Within r2SCAN, Sb on W's site in amorphous Ta40W35Si25 (mean over sites) (remark: not checked against measurements; a learned potential made the glass; only 2 sites gave a value) is found to have a substitution energy (against bulk Sb and bulk W) of 1.55 eV.
one Ir atom filling a monovacancy 2.3 Å beneath the Pd(111) surface was studied in rev-vdW-DF2 (remark: this method missed its lab check on pure metals), where its substitution energy (Ir taken from solid Ir, Pd returned to solid Pd) equals 0.40 eV and its segregation energy (from the like site 4.5 Å deep, negative if this site is favored) equals 0.03 eV.
Within RPBE on rescaled rev-vdW-DF2 geometries, Zn in place of one Al atom in the top plane of the Al/Ru-terminated RuAl(110) surface (remark: the same calculation in rev-vdW-DF2 missed its lab check on pure metals) is found to have a substitution energy (Zn taken from solid Zn, Al returned to solid Al) of 1.13 eV and a segregation energy (from the like site 4.2 Å deep, negative if this site is favored) of -0.52 eV.
Pd in place of one Ti atom 4.5 Å below the Ti(0001) surface was studied in rev-vdW-DF2 (remark: this method missed its lab check on pure metals; magnetic, but relaxed without spin), where its substitution energy (Pd taken from solid Pd, Ti returned to solid Ti) equals -1.00 eV.
Ni substituting for one Sc atom at a depth of 2.6 Å in Sc-terminated ScSi(010) (c < a < b setting, Ni moves off the lattice site on relaxation) was studied in RPBE on rescaled rev-vdW-DF2 geometries (remark: the same calculation in rev-vdW-DF2 missed its lab check on pure metals), where its substitution energy (Ni taken from ferromagnetic solid Ni, Sc returned to solid Sc) equals 2.08 eV and its segregation energy (from the like site 4.8 Å deep, negative if this site is favored) equals -0.05 eV.
H substituting for one Rh atom in the first layer of the Rh(110) surface (H off-centre in the vacancy, vacancy formation energy included) was studied in rev-vdW-DF2 (remark: this method missed its lab check on pure metals), where its substitution energy (H taken from gaseous ½ H2, Rh returned to solid Rh) equals 0.13 eV and its segregation energy (from the like site 5.2 Å deep, negative if this site is favored) equals -1.51 eV.
Ir in place of one Si atom 2.8 Å below the Si/Ti-terminated C54-TiSi2(131) surface (axes a < b < c, Ir relaxes off the site) was studied in BEEF-vdW on rescaled rev-vdW-DF2 geometries (remark: the same calculation in rev-vdW-DF2 missed its lab check on pure metals), where its substitution energy (Ir taken from solid Ir, Si returned to solid Si) equals 0.43 eV and its segregation energy (from the like site 4.6 Å deep, negative if this site is favored) equals -0.60 eV.
substitutional Pt at the Ti site 1.1 Å below the Si/Ti-terminated Ti5Si3(0001) surface was studied in rev-vdW-DF2 (remark: this method missed its lab check on pure metals), where its substitution energy (Pt taken from solid Pt, Ti returned to solid Ti) equals -0.03 eV and its segregation energy (from the like site 3.8 Å deep, negative if this site is favored) equals -0.11 eV.
Within RPBE on rescaled rev-vdW-DF2 geometries, I in place of one Ru atom 2.3 Å below the Ru(10-11) surface (remark: the same calculation in rev-vdW-DF2 missed its lab check on pure metals) is found to have a substitution energy (I taken from gaseous HI minus ½ H2, Ru returned to solid Ru) of 4.36 eV and a segregation energy (from the like site 4.4 Å deep, negative if this site is favored) of 0.26 eV.
a single Mo_Si defect in the first atomic layer of Ni/Si-terminated NiSi(010) (c > a > b cell setting) was studied in RPBE on rescaled rev-vdW-DF2 geometries (remark: the same calculation in rev-vdW-DF2 missed its lab check on pure metals), where its substitution energy (Mo taken from solid Mo, Si returned to solid Si) equals 2.21 eV and its segregation energy (from the like site 5.0 Å deep, negative if this site is favored) equals -0.59 eV.
a single Br_Si defect in the first atomic layer of Co/Si-terminated CoSi2(110) (optimized geometry has Br off its nominal site) was studied in BEEF-vdW on rescaled rev-vdW-DF2 geometries (remark: the same calculation in rev-vdW-DF2 missed its lab check on pure metals), where its substitution energy (Br taken from gaseous HBr minus ½ H2, Si returned to solid Si) equals -0.06 eV and its segregation energy (from the like site 3.8 Å deep, negative if this site is favored) equals -3.51 eV.
niobium in place of an tungsten atom in amorphous W2C (averaged over the different sites) was studied in PBEsol on r²SCAN geometries (remark: not checked against measurements; a learned potential made the glass), where its substitution energy (against bulk Nb and bulk W) equals -0.85 eV.
Within RPBE on rescaled rev-vdW-DF2 geometries, the Al-terminated γ-TiAl(110) surface with one topmost-layer Al atom replaced by Ir (planes indexed using the cell with four atoms) (remark: the same calculation in rev-vdW-DF2 missed its lab check on pure metals) is found to have a substitution energy (Ir taken from solid Ir, Al returned to solid Al) of -0.66 eV and a segregation energy (from the like site 5.5 Å deep, negative if this site is favored) of 0.32 eV.
Within PBEsol on r²SCAN geometries, silicon in place of an iridium atom in amorphous Ir45Ta55 (averaged over the different sites) (remark: not checked against measurements; a learned potential made the glass; only 2 sites gave a value) is found to have a substitution energy (against bulk Si and bulk Ir) of 0.02 eV.
silver in place of an tungsten atom in amorphous W50Si20N30 (averaged over the different sites) was studied in r2SCAN (remark: not checked against measurements; a learned potential made the glass; the glass settled further at some sites), where its substitution energy (against bulk Ag and bulk W) equals 2.10 eV.
Within RPBE on rescaled rev-vdW-DF2 geometries, substitutional Ga at a top-layer Si site of the Si-terminated ZrSi2(021) surface (b > a > c) (remark: the same calculation in rev-vdW-DF2 missed its lab check on pure metals) is found to have a substitution energy (Ga taken from gaseous GaH3 minus 3/2 H2, Si returned to solid Si) of -1.05 eV and a segregation energy (from the like site 5.6 Å deep, negative if this site is favored) of -0.20 eV.
Sc_Ni in the outermost plane of δ-Ni2Si(100) (Ni termination) (c > a > b cell setting) was studied in RPBE on rescaled rev-vdW-DF2 geometries (remark: the same calculation in rev-vdW-DF2 missed its lab check on pure metals; the clean slab may be magnetic), where its substitution energy (Sc taken from solid Sc, Ni returned to ferromagnetic solid Ni) equals -0.74 eV.
beryllium in place of an titanium atom in amorphous Ti42Si8N50 (averaged over the different sites) was studied in r2SCAN (remark: not checked against measurements; a learned potential made the glass), where its substitution energy (against bulk Be and bulk Ti) equals 1.37 eV.
Within rev-vdW-DF2, Ir substituting for one Pt atom in the first layer of the Pt(111) surface (remark: this method missed its lab check on pure metals) is found to have a substitution energy (Ir taken from solid Ir, Pt returned to solid Pt) of 0.63 eV and a segregation energy (from the like site 4.6 Å deep, negative if this site is favored) of 0.42 eV.
Within r²SCAN+rVV10 on rescaled rev-vdW-DF2 geometries, one H atom filling a monovacancy 4.7 Å beneath the Al(111) surface (H off-centre in the vacancy, vacancy formation energy included) (remark: the same calculation in rev-vdW-DF2 missed its lab check on pure metals) is found to have a substitution energy (H taken from gaseous ½ H2, Al returned to solid Al) of 1.11 eV.
phosphorus in place of an copper atom in amorphous Cu50Zr50 (averaged over the different sites) was studied in r2SCAN (remark: not checked against measurements; a learned potential made the glass), where its substitution energy (against bulk P and bulk Cu) equals -2.57 eV.
Within RPBE on rescaled rev-vdW-DF2 geometries, Sc_Ta in TaSi2(10-12) (Si-terminated, site depth 3.3 Å) (remark: the same calculation in rev-vdW-DF2 missed its lab check on pure metals) is found to have a substitution energy (Sc taken from solid Sc, Ta returned to solid Ta) of 0.35 eV and a segregation energy (from the like site 4.2 Å deep, negative if this site is favored) of -0.17 eV.
Ta on Ni's site in amorphous Ni60Nb40 (mean over sites) was studied in r2SCAN (remark: not checked against measurements; a learned potential made the glass; only 2 sites gave a value), where its substitution energy (against bulk Ta and bulk Ni) equals 1.02 eV.
H at one outermost-plane N site of the N-terminated ε-TaN(10-11) slab (H off-centre in the vacancy, vacancy formation energy included) was studied in BEEF-vdW on rescaled rev-vdW-DF2 geometries (remark: the same calculation in rev-vdW-DF2 missed its lab check on pure metals), where its substitution energy (H taken from gaseous ½ H2, N returned to gaseous NH3 minus 3/2 H2) equals 1.47 eV and its segregation energy (from the like site 4.8 Å deep, negative if this site is favored) equals -1.38 eV.